First-principles data

Nb4SnC2Bi (P-6m2) / r2SCAN meta-GGA / distance between the nearest niobium and carbon atoms 2.21 Å / distance between the nearest niobium and tin atoms 2.98 Å / distance between the nearest niobium and bismuth atoms 3.02 Å
EuBa2Cl7 (P21/c) / r²SCAN+rVV10 / distance between the nearest europium and chlorine atoms 2.72 Å / distance between the nearest barium and chlorine atoms 3.09 Å
In4Mg2La3 (C2/m) / r2SCAN meta-GGA / distance between the nearest magnesium and indium atoms 2.88 Å / distance between the nearest lanthanum and indium atoms 3.33 Å
IrTl2NaF6 (Fm-3m) / r2SCAN meta-GGA / distance between the nearest iridium and fluorine atoms 2.02 Å / distance between the nearest sodium and fluorine atoms 2.24 Å / distance between the nearest thallium and fluorine atoms 3.01 Å
Sn2Rh2TiHfLi2 (P-4m2) / r2SCAN meta-GGA / distance between the nearest lithium and tin atoms 2.70 Å / distance between the nearest lithium and titanium atoms 2.70 Å / distance between the nearest rhodium and tin atoms 2.73 Å / distance between the nearest titanium and rhodium atoms 2.73 Å / distance between the nearest hafnium and rhodium atoms 2.76 Å
K6U5V2O23 (P21/c) / r2SCAN meta-GGA / distance between the nearest vanadium and oxygen atoms 1.66 Å / distance between the nearest uranium and oxygen atoms 1.83 Å / distance between the nearest potassium and oxygen atoms 2.56 Å
Cu2HfSc3 (P4mm) / r2SCAN meta-GGA / distance between the nearest scandium and copper atoms 2.78 Å / distance between the nearest hafnium and copper atoms 2.80 Å
C11H16N2O3 (P-1) / r²SCAN+rVV10 / distance between the nearest hydrogen and oxygen atoms 0.99 Å / distance between the nearest carbon and hydrogen atoms 1.08 Å / distance between the nearest carbon and oxygen atoms 1.26 Å / distance between the nearest carbon and nitrogen atoms 1.36 Å
Mg4CoIn (Immm) / r2SCAN meta-GGA / shortest Co–Co bond length 2.37 Å / distance between the nearest magnesium and cobalt atoms 2.53 Å / distance between the nearest magnesium and indium atoms 2.94 Å
ZrAg3Cl2F6 (C2/m) / r2SCAN meta-GGA / distance between the nearest zirconium and fluorine atoms 2.02 Å / distance between the nearest silver and fluorine atoms 2.42 Å / distance between the nearest silver and chlorine atoms 2.47 Å
vanadium dioxide fluoride (Cc) / r2SCAN meta-GGA / distance between the nearest vanadium and oxygen atoms 1.60 Å / distance between the nearest vanadium and fluorine atoms 1.85 Å
Rh2RuSc3Ge3 (Amm2) / r2SCAN meta-GGA / distance between the nearest rhodium and germanium atoms 2.49 Å / distance between the nearest ruthenium and germanium atoms 2.49 Å / distance between the nearest scandium and germanium atoms 2.75 Å
CoFe2Sc6 (Immm) / r2SCAN meta-GGA / shortest Fe–Fe bond length 2.15 Å / distance between the nearest scandium and iron atoms 2.62 Å / distance between the nearest scandium and cobalt atoms 2.63 Å
OsV7 (I4/mmm) / r2SCAN meta-GGA / shortest V–V bond length 2.55 Å / distance between the nearest vanadium and osmium atoms 2.58 Å
AgSnTeS4 (Imma) / r2SCAN meta-GGA / distance between the nearest silver and sulfur atoms 2.54 Å / distance between the nearest tin and sulfur atoms 2.67 Å / distance between the nearest tellurium and sulfur atoms 2.67 Å
Rh2CaP2 (P3221) / r2SCAN meta-GGA / distance between the nearest rhodium and phosphorus atoms 2.24 Å / distance between the nearest calcium and phosphorus atoms 2.98 Å
Mo3RbTe3 (P63/m) / r²SCAN+rVV10 / shortest Mo–Mo bond length 2.64 Å / distance between the nearest molybdenum and tellurium atoms 2.82 Å / distance between the nearest rubidium and tellurium atoms 3.71 Å
AgGe2O2(AsO4) (C2/c) / r2SCAN meta-GGA / distance between the nearest germanium and oxygen atoms 1.72 Å / distance between the nearest arsenic and oxygen atoms 1.82 Å / distance between the nearest silver and oxygen atoms 2.36 Å
AlRbTe2 (I4/mcm) / r²SCAN+rVV10 / distance between the nearest aluminum and tellurium atoms 2.65 Å / shortest Rb–Rb bond length 3.49 Å
CoSn2V3P6O24 (P1) / r²SCAN+U / distance between the nearest phosphorus and oxygen atoms 1.50 Å / distance between the nearest vanadium and oxygen atoms 1.78 Å / distance between the nearest cobalt and oxygen atoms 2.00 Å / distance between the nearest tin and oxygen atoms 2.18 Å
SrIn12Bi6 (R-3) / r²SCAN+rVV10 / shortest In–In bond length 3.02 Å / distance between the nearest indium and bismuth atoms 3.03 Å / distance between the nearest strontium and indium atoms 3.47 Å
PtPd8CaSr2 (R-3m) / r2SCAN meta-GGA / shortest Pd–Pd bond length 2.70 Å / distance between the nearest palladium and platinum atoms 2.75 Å / distance between the nearest strontium and palladium atoms 3.11 Å / distance between the nearest calcium and palladium atoms 3.13 Å
CsTlAgBr3 (P21/m) / r²SCAN+rVV10 / distance between the nearest silver and bromine atoms 2.65 Å / distance between the nearest thallium and bromine atoms 3.19 Å / distance between the nearest cesium and bromine atoms 3.47 Å
PtPd4Ti5 (P4/mmm) / r2SCAN meta-GGA / distance between the nearest titanium and palladium atoms 2.77 Å / distance between the nearest titanium and platinum atoms 2.77 Å
SnPd4Sc (C2/m) / r2SCAN meta-GGA / distance between the nearest scandium and palladium atoms 2.75 Å / distance between the nearest palladium and tin atoms 2.78 Å
Ga2FeLa (Cmmm) / r2SCAN meta-GGA / shortest Fe–Fe bond length 2.45 Å / distance between the nearest iron and gallium atoms 2.48 Å / distance between the nearest lanthanum and gallium atoms 3.30 Å
YLa2As3 (I4/mmm) / r²SCAN+rVV10 / distance between the nearest yttrium and arsenic atoms 2.95 Å / distance between the nearest lanthanum and arsenic atoms 3.00 Å
OsNa2O5 (Cc) / r2SCAN meta-GGA / distance between the nearest osmium and oxygen atoms 1.75 Å / distance between the nearest sodium and oxygen atoms 2.27 Å
NaLiZn2H6 (C2/c) / r2SCAN meta-GGA / distance between the nearest zinc and hydrogen atoms 1.60 Å / distance between the nearest lithium and hydrogen atoms 1.89 Å / distance between the nearest sodium and hydrogen atoms 2.18 Å
AlGa2Pd4Mg (R-3m) / r2SCAN meta-GGA / distance between the nearest palladium and aluminum atoms 2.54 Å / distance between the nearest palladium and gallium atoms 2.61 Å / distance between the nearest magnesium and palladium atoms 2.72 Å
RuNi3Ca2Si4 (P-4m2) / r2SCAN meta-GGA / distance between the nearest nickel and silicon atoms 2.33 Å / distance between the nearest ruthenium and silicon atoms 2.35 Å / distance between the nearest calcium and nickel atoms 3.02 Å
Y5O4F7 (Aea2) / r2SCAN meta-GGA / distance between the nearest yttrium and oxygen atoms 2.16 Å / distance between the nearest yttrium and fluorine atoms 2.23 Å